With harmonic transition-state theory on optB88-vdW//rev-vdW-DF2, we obtain for the reaction Co(tmeda)Cl2* → Co(tmeda)Cl* + Cl* on Si-terminated CoSi2(111) precovered with 5.4 CH3 per nm² (1.49 nm² cell, tmeda: tetramethylethylenediamine) (remark: the same calculation in rev-vdW-DF2 missed its lab check on clean surfaces' barriers; the surface itself rearranges; the barrier may be too low, as DFT didn't follow the whole path; any barrier to entering the layer is left out; may be too fast, as any rise to the separated fragments isn't counted) a log10 of the reaction probability per collision from the gas (300 °C, if the layer doesn't block it) of 0.0.

Calculations on the Ta–Y complex (Ta$_{\mathrm{Zr}}$–Y$_{\mathrm{Zr}}$) in monoclinic zirconia [P2$_{1}$/c, monoclinic] (charge +1, spin 1/2, about C1 symmetry, nucleus: Zr with 7 O at 2.03 to 2.34 Å, 2.17 Å from the atom with the most spin) with DD-PBE0 on HSE06 geometries (remark: the isotropic part lacks core polarization) yield an axial ⁹¹Zr hyperfine coupling b (A∥ = a + 2b) of 0.57 MHz.

With PBE0-D3(BJ)/SMD//B3LYP-D4, we obtain for In-As bond breaking by acid hydrolysis (H$_{3}$O⁺, aqueous) in the In(OH)$_{2}$(H$_{2}$O)-AsH$_{2}$ cluster model of InAs (2 further explicit waters, etchant at 1 mol/L, hydrolysis) (remark: this method missed its lab check; the metal has fewer neighbors than in many solids, so may react far more easily than its film; the metal may hold too few waters; ωB97M-V's barriers on metals are below measured ones) a Gibbs energy barrier at 25 °C (largest rise from the reactants or any minimum reached first) of 86.5 kJ/mol and a log10 of the Eyring rate per bond in s⁻¹ (25 °C, 1 mol/L of etchant) of -2.4.

Calculations on an O vacancy near an interface of the Hf$_{0.5}$Zr$_{0.5}$O$_{2}$/SiO$_{2}$/Si(001) stack (2.1 Å into the amorphous SiO2 from interface 2, the first interface of SiO2 with Hf0.5Zr0.5O2, at a site bonded to 2 Si, Fermi level at the VBM of Si, against O2 molecules) with r2SCAN (remark: one site in one model; includes a wider rearrangement of the stack; not checked against measurements) yield a formation energy (charge +2) of 6.25 eV.

Calculations on the Sb–Sn complex (Sb$_{\mathrm{Si}}$–Sn$_{\mathrm{Ge}}$) in zinc-blende SiGe (an ordered alloy, charge +1, atom: Ge with 3 Si at 2.38 to 2.39 Å and 1 Sb at 2.60 Å, 2.6 Å from the defect) with PBEsol ΔSCF on r2SCAN geometries (remark: such values missed their lab check; one k-point can split like atoms by about 0.3 eV) yield a core-level Ge 2p binding-energy shift (relative to the perfect crystal) of 0.47 eV.

With RPBE ΔSCF on r2SCAN+rVV10 geometries, we obtain for a surface Ir atom (bonded to 9 Ir, and to Al of the adsorbate; level with the adsorbate-free surface's top heavy atom) beside the adsorbed product of the step AlHMe2 → AlMe2* + H* on pristine Ir(111) (coverage 0.98 per nm²) (remark: its lab check passed, but had no case like this; the product may have lower forms) a core-level Ir 4f7/2 binding energy (from the Fermi level, calibrated to one measured line) of 60.31 eV and a core-level Ir 4f7/2 binding-energy shift (relative to the substrate's own line) of -0.49 eV.

Calculations on the cyclic adsorbate cyclo[CCH$_{2}$CHCHCCH$_{2}$CHCH] on a Rh(100) slab with rev-vdW-DF2 yield a shortest bond from adsorbate C to surface Rh of 2.01 Å and a longest C-C bond length within the adsorbate of 1.53 Å.

With PBEsol ΔSCF on r2SCAN+rVV10 geometries, we obtain for a C atom (in C4H13AlNO; bonded to 3 H and C) of the adsorbed product of the step O-AlH2(NEtMe2)* + H2O → O-AlH(OH)(NEtMe2)* + H2 (earlier: AlH3(NEtMe2) binds at O-H and loses H as H2) on hydroxylated α-Al2O3(0001), with 15.3 bridging OH per nm² (coverage 0.73 per nm²) (remark: its lab check passed, but had no case like this; the product may have lower forms) a core-level C 1s binding energy (from the vacuum level of the adsorbate-free surface, calibrated to one measured line) of 289.12 eV.

Calculations on Mn_Sc at the Σ11 (113)[1$\bar{1}$0] STGB in L1₂ Al$_{3}$Sc (0.9 solute atoms per nm²) with PBEsol + Landauer transport (remark: the same calculation in r2SCAN missed its lab check on pure metals' clean boundaries; what a magnetic solute adds depends strongly on the functional; may not be converged) yield a specific resistance of one spin channel alone (spin up) of 3.43 fΩ m² and a specific resistance of one spin channel alone (spin down) of 3.44 fΩ m².

Calculations on an In atom (bonded to 6 O at 2.08 to 2.29 Å) in amorphous InZnO_x (In/Zn = 2/1) (defect-free, quenched sample 3) with HSE06 on r2SCAN geometries (remark: such values missed their lab check, which had only other elements; a learned potential made the glass) yield a quadrupole coupling C_Q of ¹¹⁵In of -160 MHz.

Calculations on Ca substituting for Sc (Ca$_{\mathrm{Sc}}$) in C-type scandium oxide (on the 8a site with 6 O neighbours at a mean 2.12 Å, with the pure elements as reservoirs) with r2SCAN with HSE06 band edges (remark: not checked against measurements) yield a formation energy with Fermi level in mid gap of 2.54 eV and a most stable charge with Fermi level in mid gap of -1 e.

Calculations on gaseous PhPO3H2 (name: phenylphosphonic acid) with binary-encounter-Bethe (BEB) theory on G0W0 levels//ωB97X-D3(BJ) (remark: not checked against measurements) yield an electron-impact ionization rate coefficient (Maxwellian electrons, kT = 2 eV) of 4.7e-16 m³/s, an electron-impact ionization rate coefficient (Maxwellian electrons, kT = 3 eV) of 3.9e-15 m³/s, an electron-impact ionization rate coefficient (Maxwellian electrons, kT = 5 eV) of 2.6e-14 m³/s and an electron-impact ionization rate coefficient (Maxwellian electrons, kT = 10 eV) of 1.4e-13 m³/s.

With transition-state theory with Eckart tunneling on r2SCAN-D4//ωB97X-D3(BJ), we obtain for the gas-phase protolysis Pt(CH3)2(cod) + PH3 → Pt(CH3)(PH2)(cod) + CH4 (cod: 1,5-cyclooctadiene) (remark: the same calculation in ωB97M-V missed its lab check on rates) a log10 of the rate constant in cm³ molecule⁻¹ s⁻¹ (100 °C, high-pressure limit) of -27.7, a log10 of the rate constant in cm³ molecule⁻¹ s⁻¹ (200 °C, high-pressure limit) of -24.9, a log10 of the rate constant in cm³ molecule⁻¹ s⁻¹ (300 °C, high-pressure limit) of -23.0 and a log10 of the rate constant in cm³ molecule⁻¹ s⁻¹ (400 °C, high-pressure limit) of -21.6.

Calculations on the band of the symmetric Al-O stretch of OH bonded to Al (mixed with the Al-O stretch of O bonded to Al and Si; bend of OH bonded to Al; one mode per cell) at the reacting site before the step Al-O-H* + Hf(NMe2)4 → Al-O-Hf(NMe2)3* + HNMe2 (earlier: AlMe3 monomer binds at O-H and loses Me as CH4, then H2O replaces the grafted group's Me with OH, releasing CH4 (twice)) on SiO$_{2}$(101) (α-cristobalite, 4.9 single silanols/nm²) (1.6 nm² cell) with r2SCAN+rVV10 (remark: such values missed their lab check in r2SCAN+rVV10; less sure, as it couples to atoms that were held) yield a harmonic wavenumber of 793 cm-1 and a harmonic wavenumber with D in place of H of 770 cm-1.

With TASK, we obtain for Mg_Al near the a-Al$_{2}$O$_{3}$/a-InGa$_{3}$Zn$_{2}$O$_{8}$ interface (0.0 Å into the amorphous InGa3Zn2O8 from interface 1, at a site bonded to 5 O) (remark: one site in one model; shallow levels aren't counted) a stable charge across the gap of amorphous InGa3Zn2O8 of -1 e.

Calculations on the etch step (*Ge)(*GeH)GeF2 + HF(g) + HF(g) → (*GeH)GeF3 + *GeH + HF(g) (HF breaking the Ge-Ge back bond, with a second HF as the proton's relay; once the site has reacted with 1 HF) on Ge(110) with a single hydrogen atom chemisorbed on each first-layer germanium atom (1.36 nm² cell) with r2SCAN+rVV10 yield a zero-point correction to the co-adsorption energy of both molecules before reaction of 0.15 eV and a zero-point correction to the reaction energy (from the separated reactants to the separated products) of 0.01 eV.

Calculations on the reaction GaCl3(g) → GaCl2* + Cl* (dissociative adsorption; GaCl2 goes to the As atom and Cl to the In atom) at two bonded surface atoms (bare In and bare As) on clean InAs(110) (1.57 nm² cell) with r2SCAN+rVV10 yield a length of the new Ga-As bond in the product of 2.33 Å and a length of the new Cl-In bond in the product of 2.38 Å.

With rev-vdW-DF2, we obtain for the reaction AlH(CH3O)* → AlH* + CH3O* on Al-terminated D023-ZrAl3(110) (remark: this method missed its lab check) an activation barrier from the adsorbed reactant of 0.59 eV.

Calculations on the reaction Mo(PhMe)2* + O* → Mo(cyclo[C(CH2)CHCHCHCHCH])(PhMe)* + OH* on Mo(110) precovered with 9.1 O per nm² (1.75 nm² cell) with rev-vdW-DF2 (remark: this method missed its lab check on clean surfaces' barriers; the barrier may be too high, as the path starts above the reactants' lowest state; it binds differently on the clean surface; the clean surface's cell may differ in width) yield an energy of the transition state less that on the clean surface, both relative to the gas of 1.41 eV.

Calculations on Rh substituting for Zn (Rh$_{\mathrm{Zn}}$) in wurtzite zinc oxide (charge +1, spin 1, about C3v symmetry, nucleus: Rh with 5 O at 2.04 to 2.08 Å, part of the defect and with the most spin) with HSE06 yield a net spin on the atom (in its Voronoi cell) of 1.453 electrons, a net s spin on the atom (in its PAW sphere) of 0.002 electrons, a net p spin on the atom (in its PAW sphere) of 0.032 electrons, a net d spin on the atom (in its PAW sphere) of 1.346 electrons and a net f spin on the atom (in its PAW sphere) of 0.001 electrons.

With r2SCAN+rVV10, we obtain for a neutral N atom on Si's site in clean Si(001)-2×1 (4-dimer supercell) (1.18 nm² cell) a mean length of the N atom's bonds to the host (in the ninth atomic layer) of 1.84 Å.

Calculations on a Si dangling bond (backed by three Si, a centre of the Pb family) with added S near the interface of SiO$_{2}$ on Si(001), model 3 (0.9 Å into the Si from interface 1) with HISS (remark: one site in one model; one charge is only metastable; a lower structure may be missing; the passivant also bonds to other atoms; its rebonding leaves an atom further out short of a bond; the same calculation in HSE06 missed its lab check) yield a transition level above valence band of Si (0/-1) of 1.51 eV.

Calculations on Se on S's site in stibnite Sb2S3 [Pnma] (on the 4c site with 3 Sb neighbours at a mean 2.75 Å) with HSE06 (remark: this charge state isn't settled) yield a distance from the Se atom to its nearest neighbour, S (charge +2) of 2.24 Å, a displacement of the Se atom from the lattice site (charge +2) of 0.51 Å, a distance from the Se atom to its nearest neighbour, Sb (charge -2) of 2.66 Å, a displacement of the Se atom from the lattice site (charge -2) of 0.08 Å, a distance from the Se atom to its nearest neighbour, Sb (charge -3) of 2.62 Å and a displacement of the Se atom from the lattice site (charge -3) of 0.13 Å.

Calculations on Ga on Si's site near the interface of SiO2 on the polar faces of Al0.25Ga0.75N (5.8 Å into the amorphous SiO2 from interface 2, the N face, (000-1), of Al0.25Ga0.75N against SiO2, at a site bonded to 4 O) with HSE06 (remark: one site in one model; this method missed its lab check) yield an isotropic O-17 hyperfine coupling of the atom with the most spin (charge state 0) of -49.5 MHz.

With DD-r2SCAN, we obtain for Ni on Ti's site in anatase TiO2 [I41/amd] (net spin 1 μB at charge -1 and 2 μB at charge -2) (remark: such barriers missed their lab check, and real ones can be far lower) a classical capture barrier from the configuration-coordinate curves (electron capture at charge -1) of 0.33 eV.

Calculations on the B–N complex (B$_{\mathrm{Si}}$–N$_{\mathrm{O}}$) in sinoite (disilicon dinitride oxide) (charge -1, spin 1/2, about C1 symmetry, nucleus: Si with 4 N at 1.69 to 1.75 Å, 1.69 Å from the atom with the most spin) with HSE06 (remark: the isotropic part lacks core polarization) yield a principal ²⁹Si hyperfine value (smallest in size) of 34.4 MHz, a principal ²⁹Si hyperfine value (middle in size) of 39.0 MHz and a principal ²⁹Si hyperfine value (largest in size) of 40.1 MHz.

With r2SCAN+rVV10 with HSE06 band edges, we obtain for interstitial H in zinc-blende CdTe [F-43m] (with the pure elements as reservoirs) (remark: not checked against measurements) a formation energy with Fermi level in mid gap of 1.10 eV and a most stable charge with Fermi level in mid gap of 1 e.

With r2SCAN-D4//ωB97X-D3(BJ), we obtain for the reactant complex of the gas-phase ligand exchange Ti(N(CH3)2)3Cp + AlCl3 → Ti(N(CH3)2)2CpCl + Al(N(CH3)2)Cl2 (singlet) (remark: not checked against measurements) an enthalpy at 298 K relative to the separated reactants of -165.9 kJ/mol.

With HSE06, we obtain for O vacancy with 2 added F atoms near the monoclinic HfO$_{2}$(001)/amorphous SiO$_{2}$ interface (1.5 Å into the monoclinic HfO2 from interface 1) (remark: one site in one model; this method missed its lab check) an isotropic Hf-177 hyperfine coupling of the atom with the most spin (charge state -1) of -90.8 MHz.

With HSE06, we obtain for Si on Al's site near the interface of Al2O3 on Si(001) (1.6 Å into the amorphous Al2O3 from interface 2, the lower (001) face of Si against Al2O3, at a site bonded to 4 O) (remark: one site in one model) a net spin moment (charge state +1) of 0.00 μB, a length of the Si atom's shortest bond, to O (charge state +1) of 1.571 Å and an intrinsic atomic orbital (IAO) charge of the Si atom (charge state +1) of 1.81 e.

With r2SCAN+rVV10 on rescaled rev-vdW-DF2 geometries, we obtain for substitutional In at the Si site 5.0 Å below the Si/Ti-terminated TiSi(210) surface (axes b < c < a) (remark: the same calculation in rev-vdW-DF2 missed its lab check on pure metals) a substitution energy (In taken from gaseous InH3 minus 3/2 H2, Si returned to solid Si) of 0.24 eV.

With DD-r2SCAN, we obtain for interstitial B in C [Fd-3m] (net spin 0 μB at charge -1 and 1 μB at charge -2, in a metastable form at charge -1) (remark: the same atoms are lower as another defect; such values missed their lab check) a relaxation energy (charge -1, from the geometry of charge -2) of 0.27 eV, a Huang Rhys factor (charge -1, from the geometry of charge -2) of 4.4, an effective phonon energy (charge -1, along the -1/-2 configuration coordinate) of 61 meV, a relaxation energy (charge -2, from the geometry of charge -1) of 0.30 eV, a Huang Rhys factor (charge -2, from the geometry of charge -1) of 4.3 and an effective phonon energy (charge -2, along the -1/-2 configuration coordinate) of 70 meV.